Computed values

1. trigonal Ge₄Sn₂S₃Te₃ (#156): r2SCAN calculated density 5.368 g/cm^3, average nearest-neighbor distance 2.741 Å, a 4.070 Å, lattice parameter c 21.71 Å, average distance from the Ge site to its 6 nearest neighbors 2.910 Å
2. tetragonal RuW₂Ta₂ (#139): vdW-DF3-opt2 E_f -0.2 eV atom⁻¹
3. tetragonal ZnLi₃Ir₈Ge₄ (#139), lattice fixed to that of Co₈Li₃ZnGe₄: PBEsol B_0 449 GPa
4. monoclinic Ti₃Ta₂ (#12): PBEsol E_f 0.1 eV atom⁻¹
5. tetragonal In₂Rh₄HfSi (#123): HSEsol+SOC calculated E_gap 0.0 eV
6. monoclinic MgCa₂O₂I₂ (#12): PBEsol lowest zone-centre optic mode frequency (negative when imaginary) 54.29 cm^-1, absorption edge at α = 10 μm⁻¹ 4.277 eV, reflectance R at λ = 589 nm 15.19 %, RI at 589 nm 2.277, absorption index k at 589 nm 0.000, RI at 193 nm 2.240
7. rhombohedral indium(III) sulfide (#167), [112̄0]–[11̄00] shear strain: +3.6%: LDA (remark: doubtful: the gap is so narrow that the bands may be inverted) CBM effective mass 0.06 m0
8. orthorhombic Ti₂VNbO₈ (#21): r2SCAN calculated density 4.296 g/cm^3, average nearest-neighbor distance 1.952 Å, a 5.422 Å, b lattice parameter 9.667 Å, lattice parameter c 5.422 Å, average distance from the V site to its 6 nearest neighbors 1.989 Å
9. monoclinic BiSnPdSb (#6): MACE-MPA-0 (machine-learned potential) (remark: doubtful: it relaxed to a cell whose proportions differ from the given one's by over 8%) Hill-averaged shear modulus G_H 6.29 GPa, Young's modulus (Voigt–Reuss–Hill average) 18.07 GPa, ν_H 0.438, longitudinal sound velocity v_l (polycrystalline) 2.823 km/s, transverse sound velocity v_t of the polycrystalline aggregate 0.941 km/s, Θ_D (elastic) 99.88 K
10. HfSe3 (Cmcm), -1% biaxial strain in the (010) plane: HSE06+D3 atomic volume 24 Å3/atom
11. CuCrO4 (Cmcm), +1.6% uniaxial strain along [100]: HLE17 magnetic moment 0.2 μ_B/atom
12. orthorhombic Ni₇Co₃ (#38): r2SCAN DOS near E_F (about ±0.2 eV) 0.930 states/eV per atom, spin polarisation near the Fermi level -69.67 %, maximum spin magnetic moment on a single atom 1.942 Bohr magnetons